According to LDA, MgTiCl6 (R-3) has a computed band gap of 1.89 eV.

At the r2SCAN+rVV10 level, ZnGaAlS4 (I-4) (-2.4% biaxial strain in the (001) plane) shows a computed band gap of 3.49 eV.

According to HSE, Lu2TeS (R3m) has a computed band gap of 0.00 eV.

According to vdW-DF-cx, AgBi2S3Cl (P21/m) ((001) biaxial strain, ε = +2%) has a computed smallest direct gap of 1.069 eV.

According to PET-OMat-S (machine-learned potential), Au5InS4 (P-1) (remark: without LO-TO splitting) has a highest zone-center phonon frequency of 343 cm⁻¹.

At the optB88-vdW level, CsPo (Pbam) (+3% (001) biaxial strain, out-of-plane dimension fixed) shows a mean electron effective mass of 0.67 electron masses.

At the HSE level, In2Al6As6BiSb (Cm) shows a lattice constant a of 28.48 Å, a lattice constant b of 4.181 Å, a lattice constant c of 7.233 Å, a density of 4.671 g/cm³, a mean distance to the nearest neighbour of 2.516 Å and a β of the conventional cell of 104.7 °.

According to GGA-PBEsol, B2PAs (P3m1) ((0001) biaxial strain, ε = -2.4%) has a computed band gap of 0.51 eV.